## intermetallic TaMo₃ [P1̄, #2], Nb at the Mo position (site 3 of 4), 1-in-24 replacement
r²SCAN results
substitutional energy: 0.07 eV

## barium aluminum niobate [Fm3̄m, #225], Mo at the Nb position, 1-in-4 replacement
r²SCAN results
remark: doubtful: the run may have ended in a false, metastable or unconverged electronic or spin state
calculated largest spacing between adjacent energy levels near the Fermi level: 2.334 eV
calculated gap between the highest occupied and lowest unoccupied levels: 0.000 eV

## Sr₄GeTeI₂ [P2/m, #10], neutral I vacancy (site 1 of 2), relative to the pure elements, supercell of 32 atoms
MACE-MPA-0+D3(BJ) (machine-learned potential) results
formation energy E_f: 3.89 eV

## intermetallic Au₅CuSn₆ [P3̄1m, #162]
HSE06 results
calculated band gap Eg: 0.00 eV

## intermetallic TaIr(100) surface [I4₁/amd, #141], 9.7 Å slab
HSE06 results
calculated band gap Eg: 0.00 eV

## Bi6As2SbS11 [Cm], middle pair
HSE06 results
calculated largest spacing between adjacent energy levels near the Fermi level: 1.038 eV
calculated gap between the highest occupied and lowest unoccupied levels: 1.038 eV

## TiIrSi (titanium iridium silicide) [Pnma, #62], Hf at the Ti position, dopant: Hf, 25%
LDA results
electronic DOS in a window of about ±0.4 eV centered on the Fermi energy: 0.620 states/eV per atom

## intermetallic MnFe₂Co₃Ni₆ [P2/m, #10], neutral Fe on the Co site (next to 4 Co, 2 Fe, 2 Mn and 4 Ni), relative to the pure elements, supercell of 24 atoms
HSE06 results
remark: doubtful: it includes the strain energy of another functional's geometry
formation energy E_f: 0.17 eV

## Ra4TeSH4 [Cmmm]
PET-MAD-S 1.6 (machine-learned potential) results
enthalpy of formation: -1.05 eV atom⁻¹

## intermetallic RuRh₂NiAl₄ [P4mm, #99], neutral Rh vacancy (8-fold site), cell size N_atoms = 32
r²SCAN+SOC results
electronic DOS in a window of about ±0.4 eV centered on the Fermi energy: 0.334 states/eV per atom

## PtTa₂Se₆ (platinum tantalum selenide) [C2/m, #12]
optB88-vdW results
calculated band gap Eg: 0.00 eV

## intermetallic SrMg₂Pt(112̄0) surface [R3m, #160], 6.9 Å slab
optB88-vdW results
electronic DOS in a window of about ±0.2 eV centered on the Fermi energy: 0.489 states/eV per atom